According to MACE-MPA-0 (machine-learned potential), Hf3Ru4Al [Pmmm] has an atomic volume of 16.1 Å^3/atom. At the vdW-DF2 level, CoPt8 [I4/mmm] (remark: doubtful: it includes the strain energy of another functional's geometry) shows a formation energy from the elements of 0.18 eV atom⁻¹. At the DFT-LDA level, a Fe_Al center (11-fold site) in delta-Al3Ni2 [P-3m1] (on 1 of 18 sublattice sites) shows a DOS near EF (about ±0.4 eV) of 0.376 states/eV per atom, a spin polarization P close to the Fermi level of -12.21 %, a net spin magnetization integrated over the cell of 3.205 μB and a largest local spin magnetic moment μ_spin of 2.779 μB. According to r²SCAN+SOC, the Y5PtS4 (100) surface [I4/mmm] (film 3.9 angstroms in thickness) (remark: doubtful: it includes the strain energy of another functional's geometry) has a surface energy per unit area of 1.21 J m-2. According to rev-vdW-DF2, a Nb_V center in VIr3 [Pm-3m] (on 1 of 8 sublattice sites) has a DOS near EF (about ±0.4 eV) of 0.644 states/eV per atom. At the DFT-LDA level, the HgZn2Te3 (11-20) surface [P3m1] (film 4.4 angstroms in thickness) (remark: doubtful: it includes the strain energy of another functional's geometry) shows a surface energy per unit area of 0.34 J m-2. At the HSE06 hybrid DFT level, a neutral V_Se center (next to 1 Al, 1 In and 1 Zn) in Zn3InAlSe6 [R3] (supercell of 33 atoms) shows a theoretical width of the largest electronic gap close to EF of 2.205 eV and a theoretical energy separation between the highest filled and lowest empty states of 2.205 eV. At the r2SCAN meta-GGA level, an Al_Hg center in Rb6HgS4 [P63mc] (on 1 of 4 sublattice sites) (remark: doubtful: the moment doesn't fit the electron count, so bands are partly filled on this k-mesh) shows a net spin magnetization integrated over the cell of 0.778 μB and a largest local spin magnetic moment μ_spin of 0.020 μB. According to DFT-LDA, TiSn3S2Se6 [Cm] (remark: doubtful: it includes the strain energy of another functional's geometry) has a formation energy from the elements of -0.54 eV atom⁻¹. According to optB86b-vdW, the (100) surface of BeAs2 [P21/c] (8.4 Å film) (remark: doubtful: it includes the strain energy of another functional's geometry) has a surface energy per unit area of 0.72 J m-2. At the r²SCAN+rVV10 level, an Y_Sn center (site 1 of 2) in iron distannide [Fmmm] (on 1 of 24 sublattice sites) (remark: doubtful: it includes the strain energy of another functional's geometry) shows a substitution energy E_sub of -1.11 eV. At the MEAM (force field) level, the (110) surface of Pt5Al [P4/mmm] (5.9 Å film) shows a surface energy per unit area of 2.14 J m-2.